{"formula": "hydroxylated monoclinic ZrO2 (-111) facet with 4.5 μ-OH groups per nm²", "case": "surface Zr atom (bonded to 6 O, and to N of the adsorbate; 1.5 Å below the adsorbate-free surface's top heavy atom; one of 2 alike) beside the adsorbed product of the step O-H* + Ti(NMe2)4 → O-Ti(NMe2)3* + HNMe2, coverage 0.75 per nm²", "xc": "r2SCAN+rVV10", "remark": "the product may have lower forms", "minimum bond distance r_min(Zr–O) [angstrom]": 2.08, "length of the longest zirconium–oxygen bond [angstrom]": 2.30, "bond length between surface Zr and adsorbate N [angstrom]": 2.40}